Calculated properties

[r²SCAN+rVV10 with HSE06 band edges] Fm-3m Li2O(111) on 4H SiC(0001)A, fit 2: valence offset (film less substrate) = -3.31 eV, conduction offset (film less substrate) = 0.217 eV
[r²SCAN+rVV10 with HSE06 band edges] Fm-3m LiCl(100)/P-42₁m BaTe₃(001): valence offset (film less substrate) = -1.76 eV, conduction offset (film less substrate) = 4.75 eV
[r²SCAN+rVV10 with HSE06 band edges] R-3m RbHoS₂(10-14)/R3m InGaZnO₄(11-20) (remark: 4f levels left out): valence offset (film less substrate) = 1.08 eV, conduction offset (film less substrate) = 1.25 eV
[r²SCAN+rVV10 with HSE06 band edges] C2/m Ga2O3(100) on P63/mmc BN(0001): valence offset (film less substrate) = -1.41 eV, conduction offset (film less substrate) = -2.76 eV
[r²SCAN+rVV10 with HSE06 band edges] I-42d AgInS₂(110)/F-43m CdS(110): valence offset (film less substrate) = 0.587 eV, conduction offset (film less substrate) = -0.0696 eV
[r²SCAN+rVV10 with HSE06 band edges] F-43m GaAs(110)/Pbam Ca₂SnO₄(101): valence offset (film less substrate) = 2.83 eV, conduction offset (film less substrate) = -0.343 eV
[r²SCAN+rVV10 with HSE06 band edges] P42/mnm ZnF2(100) on Fm-3m CaO(100): valence offset (film less substrate) = -4.41 eV, conduction offset (film less substrate) = -3.57 eV
[r²SCAN+rVV10 with HSE06 band edges] P4₂/mnm MgF₂(100)/P4/nmm LaOBr(001): valence offset (film less substrate) = -3.47 eV, conduction offset (film less substrate) = 1.13 eV